First-principles data

We ran HISS on Ta3Nb4Co6 (space group R-3m) and found that its mean density of states in a window of roughly ±0.4 eV centred on EF is 0.636 states/eV per atom. We ran HSE06 on tetragonal YbRu2Ge2 (space group I4/mmm, tetragonal) and found that its mean density of states in a window of roughly ±0.4 eV centred on EF is 0.475 states/eV per atom. We ran BEEF-vdW on phosphorus replacing sulfur (site 3 of 4) in orthorhombic TaNb2ReS8 (space group Imm2, orthorhombic) (1 in every 16 substituted) and found that its mean density of states in a window of roughly ±0.4 eV centred on EF is 0.405 states/eV per atom. When cobalt replacing iridium in monoclinic LaIrO4 (space group P21/c, monoclinic) (1 in every 4 substituted) is calculated with N12, the mean density of states in a window of roughly ±0.4 eV centred on EF is 0.775 states/eV per atom, the DOS spin polarization near EF is -6.59 %, the net spin magnetization integrated over the cell is 0.826 μB and the maximum local spin moment is 0.700 μB.